triclinic C9H8O4 (#2) by r2SCAN+rVV10 → energy offset between the first and second valence bands 0.00 eV
orthorhombic C2H4Cl2 (#62) by r2SCAN+rVV10 → energy offset between the first and second valence bands 0.03 eV
monoclinic Na2Y(CO3)2(OH) (#15) by r2SCAN+rVV10 → energy offset between the first and second valence bands 0.00 eV
monoclinic C5H8F4N2O (#15) by r2SCAN+rVV10 → energy offset between the first and second valence bands 0.00 eV
trigonal Ga2Mg2S4Se (#164) by r2SCAN+rVV10 → energy offset between the first and second valence bands 0.00 eV
triclinic C4H12N10O8 (#2) by r2SCAN+rVV10 → energy offset between the first and second valence bands 0.65 eV
triclinic C17H17N3O4 (#1) by r2SCAN+rVV10 → energy offset between the first and second valence bands 0.80 eV
rhombohedral Cr2O11Ta2 (#166) by r2SCAN+rVV10 → energy offset between the first and second valence bands 0.00 eV
orthorhombic CuLuS2SeSr (#63) by r²SCAN → energy offset between the first and second valence bands 0.01 eV
NaZnHP2O7 (P-1) by r²SCAN → energy offset between the first and second valence bands 0.00 eV
beta-quartz-type BeF2 by r²SCAN → energy offset between the first and second valence bands 0.00 eV
tetragonal Au4P2RbTl (#82) by r2SCAN+rVV10 → energy offset between the first and second valence bands 0.00 eV